Computed values

According to r²SCAN, TiTaMo2Al8 [Imm2] has a lattice constant a of 3.905 Å, a lattice constant b of 7.738 Å and a lattice constant c of 12.19 Å.